{"formula": "SrO3", "sg": "Aea2", "case": "N on O's site, site 4a at 0 0 0.47, in equilibrium with the phases into which the crystal would decompose", "xc": "r2SCAN with HSE06 band edges", "ΔHf (EF = E_VBM + Eg/2) [eV]": 2.12}
{"formula": "(0001) GaNbHfC surface", "sg": "P-3m1", "case": "top layer Ga, then Nb and, on the other side, top layer Hf, then C", "xc": "DFT-r2SCAN", "mean surface excess energy per unit area [J/m^2]": 2.35, "directionally averaged mean tensile surface stress f [N/m]": 2.3}
{"formula": "IGZO", "sg": "P2/m", "case": "(V_O–V_In) defect complex, atomically ordered alloy", "xc": "PBE0", "metastable transition level ε(1+/0) measured from the VBM [eV]": 0.78}
{"formula": "body-centered tetragonal indium", "case": "Ni in dilute solid solution", "xc": "DFT-r2SCAN", "remark": "it replaces In", "heat of solution with respect to the pure elemental solute [eV]": 0.97, "solution enthalpy at the solid solubility limit [eV]": 1.58, "volume change [Å³ per solute atom]": -20.5}
{"formula": "(100) potassium tetrafluoroberyllate surface", "sg": "Pnma", "case": "top layer K (out of KF), then F (out of KF), K, 3 F, Be, Be, 3 F, K, KF, KF and K", "xc": "DFT-r2SCAN", "perpendicular relaxation of the outermost potassium atoms away from the slab's central plane [Å]": -0.08}
{"formula": "(100) PdMg8 surface", "sg": "I4/mmm", "case": "top layer Mg, then 2 Mg", "xc": "DFT-r2SCAN", "mean in-plane tensile surface stress [N/m]": 1.1}
{"formula": "InKBr3", "sg": "P-3", "case": "point defect H_i", "xc": "DFT-HSE06", "remark": "further charges may be stable", "transition level ε(1+/1−) measured from the VBM [eV]": 2.38, "transition level ε(1+/1−) measured down from the CBM [eV]": 0.95}
{"formula": "CsErZnSe3", "sg": "Cmcm", "case": "Mg on Er's site", "xc": "r2SCAN+rVV10 with HSE06 band edges", "remark": "further charges may be stable", "number of unpaired spins in the 0 charge state (4f electrons not counted)": 1, "number of unpaired spins in the -1 charge state (4f electrons not counted)": 0.00}
{"formula": "magnesium oxide", "case": "migration of the cobalt interstitial, q=+1, unpaired electrons: 2", "xc": "DFT-r2SCAN", "remark": "this method missed its lab check", "migration energy Em for 3D transport [eV]": 0.28}
{"formula": "Mn2B3", "sg": "Cmcm", "case": "(010) surface, ending in Mn over B", "xc": "DFT-r2SCAN", "atom-projected moment m of the Mn atoms closest to the surface [μB]": 3.11}
{"formula": "Nd4Ni3O8", "sg": "I4/mmm", "case": "(001) surface, ending in half a plane of NiO2 over Nd, from the bulk band edges", "xc": "r2SCAN+U", "remark": "4f levels left out", "ionization potential (IP) [eV]": 5.1}
{"formula": "Hg2ZnS3", "sg": "Cmc21", "case": "N on S's site, site 4a at 0 0.36 0.85", "xc": "DFT-HSE06", "transition level ε(2+/1+) measured from the VBM [eV]": 0.33, "transition level ε(2+/1+) measured down from the CBM [eV]": 0.93, "transition level ε(1+/1−) measured from the VBM [eV]": 0.57, "transition level ε(1+/1−) measured down from the CBM [eV]": 0.69}